Computed values

Calculations on Sr in place of Hf at the head-to-tail 90° domain wall on (011) in polar orthorhombic (Pca21) HfO2 (a twin that exchanges b and c, by the operation (a,c,b), charge -2, defect at (0, 0, 0) of the non-polar parent's cell, one defect per 74 Å² of wall, wall moving with oxygen staying in its cation tetrahedron) with HSE06 on r²SCAN+rVV10 geometries (remark: not checked against measurements) yield a pristine-wall migration barrier for the same area of wall of 0.060 eV.

With HISS, we obtain for the Mg_Si-Si_C complex in 4H-SiC (space group P6₃mc) (h site of Si, k site of C, net magnetization 1 μB in the +1 charge state and 0 μB in the 0 charge state, 0 charge state in a metastable structure) (remark: it has rearranged away from the named sites; one charge is never the lowest (negative U); such values missed their lab check) a classical (Franck-Condon) emission energy for radiative electron capture at charge +1 of 1.73 eV, an E_abs for electron photoemission to the conduction band from q = 0 (vertical) of 3.27 eV, a vertical emission energy for radiative hole capture at charge state 0 of 0.41 eV and an optical ionization energy (vertical) for hole detrapping from charge +1 of 1.95 eV.

With harmonic transition-state theory on r²SCAN+rVV10//rev-vdW-DF2, we obtain for the reaction Ir(EtCp)(chd)* → Ir(cyclo[C(CHCH3)CHCHCHCH])(chd)* + H* on Ir(211) precovered with 1.6 (EtCp) per nm² (1.82 nm² cell, chd: 1,3-cyclohexadiene) (remark: the same calculation in rev-vdW-DF2 missed its lab check on clean surfaces' barriers; may be too fast, as any rise to the separated fragments isn't counted) a log10 of the reactive uptake coefficient at 300 °C, excluding site blocking by the layer of 0.0.

Calculations on an O atom (of a hydroxyl; neighbours Ga at 1.87 Å (which has 4 O), In at 2.37 Å (6 O); H at 0.970 Å; 0.97 Å from the defect) at interstitial H (charge -1; as a hydroxyl; nearest metals Ga at 2.4 Å, In at 2.7 Å, Ga at 3.0 Å, Ga at 3.3 Å and Ga at 3.4 Å) in a-InGaZnO (In:Ga:Zn = 1:4:1) with r2SCAN (remark: such values missed their lab check; a learned potential made the glass; metals trap two of the electrons, and in HSE06 such forms are almost never as stable as charge +1; includes a lasting rearrangement of the glass; the sign means little, as η is near 1) yield a nuclear quadrupole coupling constant C_Q of ¹⁷O of -6.35 MHz and an asymmetry ηQ of the quadrupole coupling tensor of 0.99.

Calculations on rutile GeO2 (P42/mnm) with W on 2.08% of the Ge sites (7.5×10²⁰ cm⁻³) (periodic array of neutral dopants, at the undoped r2SCAN lattice, site symmetry mmm, no spin-orbit coupling) with r2SCAN (remark: the same calculation in HSE06 missed its lab check; another form is close in energy, and other methods may prefer it; dopant states pin the Fermi level, so the carrier count is an estimate) yield a Burstein–Moss shift of the undoped host at the same electron concentration in the rigid-band approximation of 0.286 eV, an electron effective mass from the plasma frequency (undoped host, rigid bands, same n) of 0.299 m_e and an unscreened plasmon energy of the undoped host at matched electron density in the rigid-band approximation (RBA) of 0.615 eV.

Calculations on an N atom (bonded to 2 Al at 1.83 to 1.99 Å and 2 Ga at 1.90 to 1.91 Å; 4.6 Å from the defect's centre; 1.3 Å into the Al0.25Ga0.75N from the interface at the N face (000-1) of Al0.25Ga0.75N) at an N vacancy (charge +1; 5.8 Å into the Al0.25Ga0.75N from the interface at the N face (000-1) of Al0.25Ga0.75N) in a stack of Si₃N₄ on the polar planes of Al₀.₂₅Ga₀.₇₅N with HSE06 (remark: one small model of the interface) yield a nitrogen partial atomic charge (IAO scheme, ground state) of -1.01 e.

Calculations on an Ag_Sn center in rutile SnO₂ (total magnetic moment 2 μB for q = -1 and 1 μB for q = -2) with HSE06 + one-dimensional multiphonon theory (remark: depends on where the coupling is taken; such values missed their lab check badly, and real capture can be far faster) yield a direct multiphonon-emission cross section for conduction-band electron capture at room temperature, q = -1 of 2e-20 cm², a direct multiphonon-emission cross section for conduction-band electron capture at 150 K, q = -1 of 7.7e-22 cm², a direct multiphonon-emission cross section for conduction-band electron capture at 450 K, q = -1 of 1.2e-19 cm², an electron capture coefficient Cn at room temperature by direct multiphonon capture, initial charge state -1 of 5e-13 cm³/s and a thermal activation energy of σn near 300 K, electron capture at q = -1 of 0.13 eV.

With r2SCAN, we obtain for a Ga atom (neighbours O at 1.81, 1.90, 1.91, 1.94 and 2.15 Å; nearest metal Ga at 2.94 Å; 3.14 Å from the defect) at an O vacancy holding one H (charge 0; as H on metal; the missing O was bonded to 2 Ga and 1 Zn; nearest metals Ga at 1.6 Å, Zn at 2.1 Å, Ga at 2.8 Å, Ga at 3.1 Å and Ga at 3.2 Å) in amorphous Ga-Zn oxide (Ga:Zn = 5:1) (remark: not checked against measurements; a learned potential made the glass; this method's Ga and In couplings were 30 to 70% too small in two measured radicals; the isotropic part lacks core polarization; this form is never the stable one in HSE06) an isotropic component of the ⁶⁹Ga hyperfine coupling tensor of 76.3 MHz, a smallest-magnitude principal value of the ⁶⁹Ga hyperfine tensor of 75.3 MHz, an intermediate-magnitude principal component of the gallium-69 hyperfine interaction of 75.8 MHz and a principal ⁶⁹Ga HFCC (largest in magnitude) of 77.9 MHz.

With DD-r²SCAN, we obtain for a V_Cd center in zinc blende CdTe (space group F4̄3m) (total magnetic moment 1 μB for q = -1 and 0 μB for q = -2) (remark: one charge is never the lowest (negative U); such barriers missed their lab check, and real ones can be far lower) a classical e⁻ capture barrier (CCD curve crossing, q_initial = -1) of 0.53 eV.

With ωB97M-V/C-PCM//B3LYP-D4, we obtain for aqueous-phase Si–N bond scission in the SiCN cluster model Si(CH₃)₂(NH₂)-NHSiH₃ by HF in the presence of HCl (1 M pre-complexed etchant, +3 explicit H2O, associative route) (remark: this method missed its lab check) a reactant-complex free energy at 25 °C, referenced to the free reactants of -50.6 kJ mol⁻¹, a G(TS1) − ΣG(isolated reactants) at 25 °C (Si–F bond formation and 3 H transfers) of -13.0 kJ mol⁻¹, a G(first intermediate, adduct) − G(separated reactants) at 25 °C of -39.7 kJ mol⁻¹, a Gibbs free energy of the second intermediate (adduct) relative to the separated reactants at 25 °C of -76.3 kJ mol⁻¹ and a ΔGPC relative to isolated reactants (T = 25 °C) of -103.7 kJ mol⁻¹.

Calculations on (Ti, Li)-codoped rock-salt MgO (2 Ti and 4 Li replacing Mg, 16 formula units) (most stable configuration found, fully relaxed (zero stress), space group C2/m, a ≤ b ≤ c in pseudocubic setting, single domain, clamped, 0 K) with PBEsol (remark: the same calculation in r2SCAN+rVV10 missed its lab check; r2SCAN+rVV10 misses the rise in permittivity seen in real (Be,Mg)O films) yield a smallest principal component of the static permittivity tensor of 14.7, an intermediate principal component of the diagonalized static dielectric tensor of 14.8 and a max. principal static k-value of 17.6.

Calculations on Pca2₁ Hf₀.₅Zr₀.₅O₂ with 12.5% Sc on cation sites, compensated by vacancies on 3.12% of O sites (coherent with the (111) plane of the polar phase at 0% biaxial strain, in its own most stable orientation, one SQS supercell (Hf₁₄Zr₁₄Sc₄O₆₂)) with r²SCAN+rVV10 yield a V per cation of 33.49 Å^3 and a half the trace of the in-plane stress tensor (tensile positive) of 0.6 GPa.

With PBEsol, we obtain for randomly distributed Zn_Mo substitutional defects in Mo (space group Im3̄m) (12.0 for every 100 atomic sites of the perfect crystal) a D_calc of 10.2 g cm⁻³ and a volume change relative to the perfect crystal with the same number of lattice sites (uncertainty at least 0.5 percentage points) of -1.2 %.

With rev-vdW-DF2, we obtain for an ordered monolayer of the thiol C4H10S (R-SH → RS* + H*, R = butyl, H* on a surface anion) on bare m-ZrO₂(001) surface (2.48 molecules/nm², 2 per cell) (remark: this kind of calculation missed its lab check) a monolayer height, measured from the uncoated surface's highest atom to the molecules' highest atom with H omitted of 4.2 Å.

With r2SCAN, we obtain for an O vacancy with 2 La substituting for 2 neighboring Hf near the a-HfO₂/a-SiO₂ interface (2.7 Å from interface 1 on the amorphous HfO₂ side) (remark: one site in one model; shallow levels aren't counted; includes a wider rearrangement of the stack) a thermodynamically stable charge state with EF at the valence band maximum of amorphous HfO₂ of 2 e and a q(EF = E_CBM), a-HfO₂ of -1 e.

With r²SCAN molecular dynamics, we obtain for the recoil ejection of Mg from the surface of initially bare MgO(100), with O replaced by 2 Cl at 2.8 per nm² (one trajectory following a 11.14 eV push of Mg directly away from the surface along its normal, 1 Mg-O and 3 Mg-Cl bonds holding it, 0.40 Å beneath the uppermost atom, 1.41 nm² cell at 0 K) a surface-normal KE of Mg (t = 5.77 fs) of 10.75 eV, a surface-normal KE of Mg (t = 11.7 fs) of 9.93 eV, a surface-normal KE of Mg (t = 16.88 fs) of 8.72 eV, a surface-normal KE of Mg (t = 23.71 fs) of 6.65 eV, a surface-normal KE of Mg (t = 31.72 fs) of 4.48 eV and a surface-normal KE of Mg (t = 39.74 fs) of 3.27 eV.